First-principles data

We ran MACE-MPA-0+D3(BJ) (machine-learned potential) on ScAlO3 [R-3] and found that its isotropic shear modulus μ (Hill approximation) is 99.36 GPa, its Young's modulus E in the Hill approximation is 256.2 GPa, its elastic constant C11 is 359.6 GPa, its elastic constant C12 is 158.3 GPa, its elastic constant C13 is 118.0 GPa and its elastic constant C33 is 324.2 GPa. In the lab, ScAlO3 (perovskite, Pnma) shows a shear modulus of 140 GPa (isotropic aggregate).

When ZnCdIn4O8 [F-43m] is calculated with PBE, the isotropic shear modulus μ (Hill approximation) is 49.02 GPa, the Young's modulus E in the Hill approximation is 130.5 GPa, the highest Γ-point phonon frequency of the simulation cell is 591.9 cm⁻¹, the ZnIn2O4–CdIn2O4 mixing energy (Fd-3m endmembers as reference) is 9.733 meV/atom, the Poisson's ratio ν_H in the Hill approximation is 0.332 and the polycrystalline longitudinal sound velocity is 5.459 km s⁻¹.

When In3GaSb4 [P-43m] is calculated with PET-OMAD-S (machine-learned potential), the isotropic shear modulus μ (Hill approximation) is 21.32 GPa, the Young's modulus E in the Hill approximation is 54.75 GPa, the highest Γ-point phonon frequency of the simulation cell is 190.8 cm⁻¹, the InSb–GaSb mixing energy (F-43m endmembers as reference) is 9.75 meV/atom, the Poisson's ratio ν_H in the Hill approximation is 0.284 and the empirical Vickers hardness estimate is 3.219 GPa.

We ran PET-OMat-S (machine-learned potential) on FeCoNi [Imm2] and found that its isotropic shear modulus μ (Hill approximation) is 69.34 GPa, its Young's modulus E in the Hill approximation is 183.0 GPa, its Poisson's ratio ν_H in the Hill approximation is 0.320, its polycrystalline longitudinal sound velocity is 5.500 km s⁻¹, its polycrystalline transverse sound velocity is 2.830 km s⁻¹ and its Debye temperature from elastic constants is 423.1 K. In experiments on FeCoNi (Fm-3m), the Young's modulus is 162 GPa (polycrystal) and the Poisson's ratio is 0.35 (polycrystal). In experiments on FeCoNi (fcc, Fm-3m), the shear modulus is 62.1 GPa.

When TaNb3O8 [Cmmm] is calculated with MACE-MPA-0 (machine-learned potential), the isotropic shear modulus μ (Hill approximation) is 75.43 GPa and the Young's modulus E in the Hill approximation is 204.8 GPa.

We ran PET-OMat-S (machine-learned potential) on CuAu-ordered Ga2SbAs [P-4m2] and found that its isotropic shear modulus μ (Hill approximation) is 33.24 GPa, its Young's modulus E in the Hill approximation is 82.05 GPa, its GaSb–GaAs mixing energy (F-43m endmembers as reference) is 26.58 meV/atom, its Poisson's ratio ν_H in the Hill approximation is 0.234, its polycrystalline longitudinal sound velocity is 4.295 km s⁻¹ and its polycrystalline transverse sound velocity is 2.530 km s⁻¹.

When InGaP2 [Cm] is calculated with r2SCAN, the isotropic shear modulus μ (Hill approximation) is 43.91 GPa, the Young's modulus E in the Hill approximation is 110.6 GPa, the Poisson's ratio ν_H in the Hill approximation is 0.260, the empirical Vickers hardness estimate is 6.630 GPa, the polycrystalline longitudinal sound velocity is 5.499 km s⁻¹ and the polycrystalline transverse sound velocity is 3.132 km s⁻¹.

We ran SevenNet-0+D3(BJ) (machine-learned potential) on NaH4PO5 [P21/m] and found that its isotropic shear modulus μ (Hill approximation) is 17.26 GPa, its Young's modulus E in the Hill approximation is 45.03 GPa, its highest Γ-point phonon frequency of the simulation cell is 3354 cm⁻¹, its Poisson's ratio ν_H in the Hill approximation is 0.305, its polycrystalline longitudinal sound velocity is 5.306 km s⁻¹ and its polycrystalline transverse sound velocity is 2.813 km s⁻¹.

When Mg6SiGe2 [Immm] is calculated with PET-OMat-S (machine-learned potential), the isotropic shear modulus μ (Hill approximation) is 41.18 GPa, the Young's modulus E in the Hill approximation is 99.62 GPa, the Poisson's ratio ν_H in the Hill approximation is 0.209, the polycrystalline longitudinal sound velocity is 6.437 km s⁻¹, the polycrystalline transverse sound velocity is 3.902 km s⁻¹ and the Debye temperature from elastic constants is 459.8 K.

We ran PET-OMat-S (machine-learned potential) on PdNiGe2 [P21/m] and found that its isotropic shear modulus μ (Hill approximation) is 44.70 GPa and its Young's modulus E in the Hill approximation is 119.7 GPa.

When Au2Ag3Pd3In2 [Pm] is calculated with SevenNet-l3i5 (machine-learned potential), the isotropic shear modulus μ (Hill approximation) is 23.99 GPa, the Young's modulus E in the Hill approximation is 66.72 GPa, the highest Γ-point phonon frequency of the simulation cell is 182.6 cm⁻¹, the Poisson's ratio ν_H in the Hill approximation is 0.391, the polycrystalline longitudinal sound velocity is 3.389 km s⁻¹ and the polycrystalline transverse sound velocity is 1.436 km s⁻¹.

When Cs2Ca2BrCl5 [I4/mmm] is calculated with PET-OMat-S+D3(BJ) (machine-learned potential), the isotropic shear modulus μ (Hill approximation) is 13.76 GPa, the Young's modulus E in the Hill approximation is 34.97 GPa, the highest Γ-point phonon frequency of the simulation cell is 263.5 cm⁻¹, the Poisson's ratio ν_H in the Hill approximation is 0.271, the polycrystalline longitudinal sound velocity is 3.757 km s⁻¹ and the polycrystalline transverse sound velocity is 2.107 km s⁻¹.

When Hf2ZrS4Se2 [C2/m] is calculated with r2SCAN+D3(BJ), the isotropic shear modulus μ (Hill approximation) is 24.97 GPa, the Young's modulus E in the Hill approximation is 60.76 GPa and the Poisson's ratio ν_H in the Hill approximation is 0.216.

When cubic diamond (C) is calculated with PBE, the isotropic shear modulus μ (Hill approximation) is 523.0 GPa, the Young's modulus E in the Hill approximation is 1118 GPa, the elastic constant C11 is 1055 GPa, the elastic constant C12 is 120.8 GPa, the elastic constant C44 is 564.1 GPa and the Poisson's ratio ν_H in the Hill approximation is 0.069. In the lab, it shows a shear modulus of 534.3 GPa (diamond, Brillouin scattering), a Young's modulus of 1000 GPa (diamond, type IIa), a C11 of 1070 GPa (diamond, single crystal), a C12 of 124 GPa (diamond, single crystal, 298 K, adiabatic), a C44 of 566 GPa (diamond, single crystal, 298 K) and a Poisson's ratio of 0.07 (diamond, indenter).

When RbKBa6 [P-6m2] is calculated with PET-MAD-S 1.6 (machine-learned potential), the isotropic shear modulus μ (Hill approximation) is 4.18 GPa, the Young's modulus E in the Hill approximation is 9.85 GPa, the highest Γ-point phonon frequency of the simulation cell is 80.54 cm⁻¹, the KBa3–RbBa3 mixing energy (P63/mmc endmembers as reference) is 0.765 meV/atom, the Poisson's ratio ν_H in the Hill approximation is 0.178 and the polycrystalline longitudinal sound velocity is 1.938 km s⁻¹.

We ran MEAM (force field) on Fe [Fm-3m] and found that its isotropic shear modulus μ (Hill approximation) is 42.90 GPa, its Young's modulus E in the Hill approximation is 118.8 GPa, its elastic constant C11 is 193.4 GPa, its elastic constant C12 is 162.0 GPa, its elastic constant C44 is 81.80 GPa and its Poisson's ratio ν_H in the Hill approximation is 0.385. Measurements on Fe (Im-3m) find a Poisson's ratio of 0.29 (Armco iron). Measurements on Fe (bcc, Im-3m) find a Young's modulus of 197 GPa. Measurements on Fe (α, Im-3m) find a shear modulus of 80 GPa (298 K).

When Fe4Ni3 [C2/m] is calculated with EAM (force field), the isotropic shear modulus μ (Hill approximation) is 80.58 GPa, the Young's modulus E in the Hill approximation is 213.0 GPa, the Poisson's ratio ν_H in the Hill approximation is 0.322, the polycrystalline longitudinal sound velocity is 6.037 km s⁻¹, the polycrystalline transverse sound velocity is 3.096 km s⁻¹ and the Debye temperature from elastic constants is 460.5 K.

We ran PET-OMAD-S (machine-learned potential) on In3P2Sb [I-4m2] and found that its isotropic shear modulus μ (Hill approximation) is 23.26 GPa, its Young's modulus E in the Hill approximation is 61.04 GPa, its Poisson's ratio ν_H in the Hill approximation is 0.312, its polycrystalline longitudinal sound velocity is 4.056 km s⁻¹, its polycrystalline transverse sound velocity is 2.119 km s⁻¹ and its Debye temperature from elastic constants is 231.8 K.

We ran GFN1-xTB (tight binding) on ZrSi4GeN8 [I-4] (remark: doubtful: the cell is unstable against strain in DFT) and found that its isotropic shear modulus μ (Hill approximation) is 51.55 GPa, its Young's modulus E in the Hill approximation is 141.0 GPa, its Poisson's ratio ν_H in the Hill approximation is 0.368, its polycrystalline longitudinal sound velocity is 7.752 km s⁻¹, its polycrystalline transverse sound velocity is 3.543 km s⁻¹ and its Debye temperature from elastic constants is 531.1 K.

When SbI3F8 [P-1] is calculated with LDA, the isotropic shear modulus μ (Hill approximation) is 9.59 GPa, the Young's modulus E in the Hill approximation is 25.66 GPa, the highest Γ-point phonon frequency of the simulation cell is 642.0 cm⁻¹ and the Poisson's ratio ν_H in the Hill approximation is 0.339.

We ran rev-vdW-DF2 on Pb2TeS [P4/mmm] and found that its isotropic shear modulus μ (Hill approximation) is 25.71 GPa, its Young's modulus E in the Hill approximation is 64.66 GPa, its PbS–PbTe mixing energy (Fm-3m endmembers as reference) is 86.42 meV/atom, its Poisson's ratio ν_H in the Hill approximation is 0.257, its polycrystalline longitudinal sound velocity is 3.260 km s⁻¹ and its polycrystalline transverse sound velocity is 1.864 km s⁻¹.

We ran SevenNet-0 (machine-learned potential) on HfZr3Mn8 [P3m1] and found that its isotropic shear modulus μ (Hill approximation) is 19.14 GPa, its Young's modulus E in the Hill approximation is 55.27 GPa, its highest Γ-point phonon frequency of the simulation cell is 228.8 cm⁻¹, its ZrMn2–HfMn2 mixing energy (P63/mmc endmembers as reference) is -0.548 meV/atom, its Poisson's ratio ν_H in the Hill approximation is 0.444 and its polycrystalline longitudinal sound velocity is 4.711 km s⁻¹.

We ran PET-MAD-S 1.6 (machine-learned potential) on Ti3VWSi3 [P6322] and found that its isotropic shear modulus μ (Hill approximation) is 105.5 GPa, its Young's modulus E in the Hill approximation is 260.8 GPa, its highest Γ-point phonon frequency of the simulation cell is 441.9 cm⁻¹, its Ti3V2Si3–Ti3W2Si3 mixing energy (P63/mcm endmembers as reference) is -12.12 meV/atom, its Poisson's ratio ν_H in the Hill approximation is 0.236 and its polycrystalline longitudinal sound velocity is 6.829 km s⁻¹.

When RhCoNi3 [Imm2] is calculated with MACE-MPA-0 (machine-learned potential), the isotropic shear modulus μ (Hill approximation) is 102.2 GPa, the Young's modulus E in the Hill approximation is 264.7 GPa, the highest Γ-point phonon frequency of the simulation cell is 233.9 cm⁻¹, the RhCo4–RhNi4 mixing energy (Immm endmembers as reference) is 2.188 meV/atom, the Poisson's ratio ν_H in the Hill approximation is 0.296 and the polycrystalline longitudinal sound velocity is 6.073 km s⁻¹.